Fe7Co5Ni2 (No. 65) by DFT (PBE) -> longest distance from Ni to its first shell of neighbours 2.481 Å
ScIn2GaO6 (No. 146), +1.5% biaxial strain in the (10-10) plane by DFT (PBEsol) -> volume 12 Å³/atom
BiAsSeTe2, sheet by DFT (LDA) -> electron affinity 4.5 eV
titanium orthosilicate (No. 4) by DFT (r2SCAN) -> calculated smallest direct gap 4.040 eV
Ni4GeSi3 (No. 6) by MACE-MPA-0 (machine-learned potential) (remark: without LO-TO splitting) -> highest zone-center phonon frequency 360 cm-1
HfZrNb2O8 (No. 25), +1% biaxial strain in the (001) plane by DFT (PBEsol) -> energy relative to the unstrained cell 3.683 meV/atom, mean in-plane stress, positive in tension 5.679 GPa
Li2TaNbS6 (No. 148) by SevenNet-l3i5 (machine-learned potential) -> bulk modulus 56 GPa
GeSi5N8 (No. 6), -3.6% biaxial strain in the (100) plane, other dimensions held by GFN1-xTB (tight binding) -> energy relative to the unstrained cell 44.23 meV/atom, mean in-plane stress, positive in tension -18.32 GPa